First-principles data

Within r2SCAN+U, Y2NiRhO6 in C2/m is found to have a mean Bader basin volume V_Bader of Y of 12.7 Å^3, a mean Bader basin volume V_Bader of Ni of 8.3 Å^3, a mean Bader basin volume V_Bader of Rh of 10.7 Å^3 and a mean Bader basin volume V_Bader of O of 11.7 Å^3.
Sc8C2N3 in C2/m was studied in r²SCAN, where its mean Bader basin volume V_Bader of Sc equals 11.9 Å^3, its mean Bader basin volume V_Bader of C equals 17.9 Å^3 and its mean Bader basin volume V_Bader of N equals 15.2 Å^3.
K2TlRuCl6 in P-1 was studied in r2SCAN+rVV10, where its mean Bader basin volume V_Bader of K equals 22.5 Å^3, its mean Bader basin volume V_Bader of Tl equals 30.3 Å^3, its mean Bader basin volume V_Bader of Ru equals 13.5 Å^3 and its mean Bader basin volume V_Bader of Cl equals 30.8 Å^3.
C4H12Mo5N2O16 in C2/c was studied in r2SCAN+U+rVV10, where its mean Bader basin volume V_Bader of N equals 10.2 Å^3, its mean Bader basin volume V_Bader of H equals 4.9 Å^3, its mean Bader basin volume V_Bader of Mo equals 9.3 Å^3, its mean Bader basin volume V_Bader of C equals 7.8 Å^3 and its mean Bader basin volume V_Bader of O equals 15.1 Å^3.
Within r2SCAN+rVV10, Co2PtSe6 in C2/m is found to have a mean Bader basin volume V_Bader of Co of 10.1 Å^3, a mean Bader basin volume V_Bader of Pt of 17.3 Å^3 and a mean Bader basin volume V_Bader of Se of 23.4 Å^3.
La3Al2Ge2 in C2/m was studied in r²SCAN, where its mean Bader basin volume V_Bader of La equals 24.9 Å^3, its mean Bader basin volume V_Bader of Al equals 21.4 Å^3 and its mean Bader basin volume V_Bader of Ge equals 34.5 Å^3.
Within r²SCAN, 2H-AuAlO2 is found to have a mean Bader basin volume V_Bader of Au of 17.7 Å^3, a mean Bader basin volume V_Bader of Al of 3.3 Å^3 and a mean Bader basin volume V_Bader of O of 11.8 Å^3.
C17H15N3 in P-1 was studied in r2SCAN+rVV10, where its mean Bader basin volume V_Bader of C equals 9.3 Å^3, its mean Bader basin volume V_Bader of H equals 6.6 Å^3 and its mean Bader basin volume V_Bader of N equals 16.7 Å^3.
Within r2SCAN+rVV10, C13H16O3Si in Cc is found to have a mean Bader basin volume V_Bader of H of 6.7 Å^3, a mean Bader basin volume V_Bader of Si of 4.6 Å^3, a mean Bader basin volume V_Bader of C of 10.5 Å^3 and a mean Bader basin volume V_Bader of O of 16.5 Å^3.
Ba3Ru2O9 in R-3c was studied in r²SCAN, where its mean Bader basin volume V_Bader of Ba equals 22.3 Å^3, its mean Bader basin volume V_Bader of Ru equals 9.4 Å^3 and its mean Bader basin volume V_Bader of O equals 12.8 Å^3.
Within r2SCAN+U, Mn3Ga2O8 in C2/m is found to have a mean Bader basin volume V_Bader of Mn of 7.7 Å^3, a mean Bader basin volume V_Bader of Ga of 8.0 Å^3 and a mean Bader basin volume V_Bader of O of 12.8 Å^3.
Within r²SCAN, HfFeSi in P-62m is found to have a mean Bader basin volume V_Bader of Hf of 13.2 Å^3, a mean Bader basin volume V_Bader of Fe of 13.6 Å^3 and a mean Bader basin volume V_Bader of Si of 17.5 Å^3.
Ba3Cr2S6 in R-3c was studied in r²SCAN, where its mean Bader basin volume V_Bader of Ba equals 25.9 Å^3, its mean Bader basin volume V_Bader of Cr equals 10.4 Å^3 and its mean Bader basin volume V_Bader of S equals 27.3 Å^3.
Na4Yb2SiP4 in Cc was studied in r²SCAN, where its mean Bader basin volume V_Bader of Na equals 10.5 Å^3, its mean Bader basin volume V_Bader of Yb equals 17.6 Å^3, its mean Bader basin volume V_Bader of Si equals 9.4 Å^3 and its mean Bader basin volume V_Bader of P equals 39.4 Å^3.
Within r²SCAN, SrRhNpO6 in P-31c is found to have a mean Bader basin volume V_Bader of Sr of 17.8 Å^3, a mean Bader basin volume V_Bader of Rh of 11.6 Å^3, a mean Bader basin volume V_Bader of Np of 13.4 Å^3 and a mean Bader basin volume V_Bader of O of 15.0 Å^3.
Within r²SCAN, CdBO2(OH) in P21/c is found to have a mean Bader basin volume V_Bader of Cd of 14.4 Å^3, a mean Bader basin volume V_Bader of H of 1.3 Å^3, a mean Bader basin volume V_Bader of B of 1.6 Å^3 and a mean Bader basin volume V_Bader of O of 14.5 Å^3.
Within r²SCAN, NiCuSi in P21/m is found to have a mean Bader basin volume V_Bader of Ni of 11.0 Å^3, a mean Bader basin volume V_Bader of Cu of 11.7 Å^3 and a mean Bader basin volume V_Bader of Si of 12.5 Å^3.
Cu6Zn5Ga in Cmmm was studied in r²SCAN, where its mean Bader basin volume V_Bader of Cu equals 12.7 Å^3, its mean Bader basin volume V_Bader of Zn equals 12.2 Å^3 and its mean Bader basin volume V_Bader of Ga equals 13.4 Å^3.
ordered Cs0.5Rb0.5SrBi in P4mm was studied in r2SCAN+rVV10, where its mean Bader basin volume V_Bader of Cs equals 47.0 Å^3, its mean Bader basin volume V_Bader of Rb equals 37.0 Å^3, its mean Bader basin volume V_Bader of Sr equals 24.2 Å^3 and its mean Bader basin volume V_Bader of Bi equals 75.9 Å^3.
Sc3CuGa3 in C2/m was studied in r²SCAN, where its mean Bader basin volume V_Bader of Sc equals 12.4 Å^3, its mean Bader basin volume V_Bader of Cu equals 18.2 Å^3 and its mean Bader basin volume V_Bader of Ga equals 24.6 Å^3.
Within r²SCAN, ZnIrNbO6 in P42nm is found to have a mean Bader basin volume V_Bader of Zn of 8.7 Å^3, a mean Bader basin volume V_Bader of Ir of 11.2 Å^3, a mean Bader basin volume V_Bader of Nb of 9.1 Å^3 and a mean Bader basin volume V_Bader of O of 11.9 Å^3.
Within r²SCAN, Ag2ZnGa in Fm-3m is found to have a mean Bader basin volume V_Bader of Ag of 17.9 Å^3, a mean Bader basin volume V_Bader of Zn of 13.4 Å^3 and a mean Bader basin volume V_Bader of Ga of 15.2 Å^3.
Within r²SCAN, hilgardite-type Sr2B5O9Cl is found to have a mean Bader basin volume V_Bader of Sr of 17.4 Å^3, a mean Bader basin volume V_Bader of B of 1.4 Å^3, a mean Bader basin volume V_Bader of O of 14.4 Å^3 and a mean Bader basin volume V_Bader of Cl of 33.5 Å^3.
Within r2SCAN+rVV10, CsYGeS3 in P21/m is found to have a mean Bader basin volume V_Bader of Cs of 36.6 Å^3, a mean Bader basin volume V_Bader of Y of 14.3 Å^3, a mean Bader basin volume V_Bader of Ge of 18.1 Å^3 and a mean Bader basin volume V_Bader of S of 33.0 Å^3.
Within r²SCAN, Ca2RuAl3 in P63/mmc is found to have a mean Bader basin volume V_Bader of Ca of 13.9 Å^3, a mean Bader basin volume V_Bader of Ru of 34.5 Å^3 and a mean Bader basin volume V_Bader of Al of 18.8 Å^3.
Within r2SCAN+rVV10, C12H19Cl3O3Si2 in P-1 is found to have a mean Bader basin volume V_Bader of H of 6.5 Å^3, a mean Bader basin volume V_Bader of Si of 4.5 Å^3, a mean Bader basin volume V_Bader of C of 10.7 Å^3, a mean Bader basin volume V_Bader of O of 13.8 Å^3 and a mean Bader basin volume V_Bader of Cl of 32.8 Å^3.
PtSnS4 in P2/m was studied in r2SCAN+rVV10, where its mean Bader basin volume V_Bader of Pt equals 15.9 Å^3, its mean Bader basin volume V_Bader of Sn equals 14.6 Å^3 and its mean Bader basin volume V_Bader of S equals 23.8 Å^3.
Within r²SCAN, ordered Ba0.5Sr0.5Pd in Pmc21 is found to have a mean Bader basin volume V_Bader of Ba of 28.8 Å^3, a mean Bader basin volume V_Bader of Sr of 21.5 Å^3 and a mean Bader basin volume V_Bader of Pd of 32.6 Å^3.
Within r2SCAN+rVV10, ordered Ba2AsBr0.5Cl0.5 in P2/m is found to have a mean Bader basin volume V_Bader of Ba of 30.3 Å^3, a mean Bader basin volume V_Bader of As of 46.9 Å^3, a mean Bader basin volume V_Bader of Br of 42.8 Å^3 and a mean Bader basin volume V_Bader of Cl of 38.5 Å^3.
ZrCl4 in P2/c was studied in r2SCAN+rVV10, where its mean Bader basin volume V_Bader of Zr equals 11.9 Å^3 and its mean Bader basin volume V_Bader of Cl equals 30.9 Å^3.
Within r²SCAN, Zr6MnGa2 in P-62m is found to have a mean Bader basin volume V_Bader of Zr of 18.3 Å^3, a mean Bader basin volume V_Bader of Mn of 22.1 Å^3 and a mean Bader basin volume V_Bader of Ga of 25.2 Å^3.
TlGaBr4 in P21/c was studied in r2SCAN+rVV10, where its mean Bader basin volume V_Bader of Tl equals 32.0 Å^3, its mean Bader basin volume V_Bader of Ga equals 12.2 Å^3 and its mean Bader basin volume V_Bader of Br equals 37.4 Å^3.